## Sr2Ca6Pd in Fm-3m
DFT (r2SCAN) results
absorption of a small sphere in water (400 to 700 nm): 70 μm²/μm³
absorption of a small sphere in water (700 to 1350 nm): 6.8 μm²/μm³

## TaNbO4 in P2/c
DFT (r2SCAN) results
absorption of a small sphere in water (400 to 700 nm): 16 μm²/μm³
absorption of a small sphere in water (700 to 1350 nm): 5.9 μm²/μm³

## BaAu3P in Cmcm, #63
DFT (r2SCAN) results
absorption of a small sphere in water (400 to 700 nm): 23 μm²/μm³
absorption of a small sphere in water (700 to 1350 nm): 7.2 μm²/μm³

## Hf3Zn3C in Fd-3m, #227
DFT (r2SCAN) results
absorption of a small sphere in water (400 to 700 nm): 17 μm²/μm³
absorption of a small sphere in water (700 to 1350 nm): 4.9 μm²/μm³

## HfZrTi2N4 in P2/m, #10
DFT (r2SCAN) results
absorption of a small sphere in water (400 to 700 nm): 52 μm²/μm³
absorption of a small sphere in water (700 to 1350 nm): 1.6 μm²/μm³

## Cr3MnAl2 in P4mm
DFT (r2SCAN) results
absorption of a small sphere in water (400 to 700 nm): 11 μm²/μm³
absorption of a small sphere in water (700 to 1350 nm): 3.8 μm²/μm³

## Ti2NbSi2 in P4/mbm
DFT (r2SCAN) results
absorption of a small sphere in water (400 to 700 nm): 13 μm²/μm³
absorption of a small sphere in water (700 to 1350 nm): 5.2 μm²/μm³

## SrCaRhGa in R3m, #160
r²SCAN+rVV10 results
absorption of a small sphere in water (400 to 700 nm): 30 μm²/μm³
absorption of a small sphere in water (700 to 1350 nm): 12 μm²/μm³

## Sc3ZnAl2 in P4/mmm, #123
DFT (r2SCAN) results
absorption of a small sphere in water (400 to 700 nm): 15 μm²/μm³
absorption of a small sphere in water (700 to 1350 nm): 3.4 μm²/μm³

## Sc2Pt4GaSi in Amm2, #38
DFT (r2SCAN) results
absorption of a small sphere in water (400 to 700 nm): 12 μm²/μm³
absorption of a small sphere in water (700 to 1350 nm): 5.0 μm²/μm³

## VRh4Zn3 in Pmmm, #47
DFT (r2SCAN) results
absorption of a small sphere in water (400 to 700 nm): 11 μm²/μm³
absorption of a small sphere in water (700 to 1350 nm): 3.5 μm²/μm³

## Hf3CN2 in Immm, #71
DFT (r2SCAN) results
absorption of a small sphere in water (400 to 700 nm): 47 μm²/μm³
absorption of a small sphere in water (700 to 1350 nm): 2.0 μm²/μm³